Calculated properties

Compound & Space group & Case & Theory & Remark & Result & measured \\
\hline
Ta2Ru3Hg2 intermetallic & I4/mmm & - & DFT-r2SCAN & - & formation energy -0.2 eV per atom & - \\
BiAl3Te6 & P-31c & (30-31) surface & DFT-r2SCAN & - & γ_surf 0.2 J m-2 & - \\
cadmium aluminum boride (CdAl2B3) & P-3m1 & - & DFT-r2SCAN & - & area-averaged γ of the equilibrium crystal shape (ECS) 0.55 J m-2; fraction of the Wulff shape covered by the predominant {hkl} family 66 %; Wulff shape flatness 4.24; elongation of the equilibrium morphology 1; sphericity (Wulff construction) 0.67; nanoparticle formation energy (size 5 nm) 0.098 eV per atom & - \\
Bi(SO3)F & P2_1/m & - & r2SCAN+rVV10 & - & cell volume per atom 16 Å3/atom & - \\
barium palladium aluminum silicide (BaPd4Al2Si2) & P4/mmm & (201) surface & DFT-r2SCAN & - & γ_surf 1.1 J m-2 & - \\
yttrium aluminum rhodium oxide (Y23Al8RhO48) & P1 & - & DFT-r2SCAN & - & density ρ 5.01 g/cm^3; formation energy ΔEcp relative to the most competing phases 35 meV per atom; cohesive energy Ec 6.95 eV per atom & - \\
Rb2In3Re5O20 & C2/c & - & DFT-r2SCAN & - & rigidity modulus 5 GPa; Young's modulus 14 GPa & - \\
Zr2(CN2)N2 & P-3m1 & - & DFT-HSE06 & - & formation energy -1.2 eV per atom & - \\
MgZn2Te2Se & P3m1 & - & DFT-HSE06 & - & calculated smallest direct gap 2.31 eV; calculated band-gap energy (incl. SOC) 2.00 eV & - \\
sodium tantalum tungsten selenide (Na8Ta2WSe12) & Cc & - & DFT-HSE06 & - & calculated bandgap energy 1.9 eV & - \\
cesium magnesium copper phosphide (CsMg2Cu3P2) & R-3m & - & DFT-PBEsol & - & density ρ 4.23 g/cm^3; formation energy ΔEcp relative to the most competing phases 193 meV per atom; density of states at the Fermi level 0.31 per eV per atom & - \\
Li2WO4 (lithium tungstate) & Pnma & - & DFT-r2SCAN & - & formation energy -2.3 eV per atom & Li2WO4 (hexagonal, R-3): formation enthalpy -1603.7 kJ/mol (298 K) \\
Ra4CuAsS3 & P6_3/mmc & - & DFT-r2SCAN & - & K0 44 GPa & - \\
strontium beryllium tungsten oxide (Sr2BeWO6) & Fm-3m & - & DFT-HSE06 & - & calculated smallest direct gap 4.12 eV; calculated band-gap energy (incl. SOC) 4.00 eV & - \\
monazite-type neodymium arsenate & - & - & DFT-HSE06 & 4f levels left out & calculated smallest direct gap 6.29 eV & - \\
FeAs (iron arsenide) & P4/nmm & - & DFT-r2SCAN & - & largest local moment 2.84 μB; saturation magnetization 0.00 T; magnitude of the spin polarisation of the Fermi-level density of states 0.00 %; ferromagnetic stabilization energy relative to the lowest competing magnetic order -86.7 meV per magnetic atom & FeAs (MnP type, Pnma): ordered moment 0.51 μB (for Fe, double helix) \\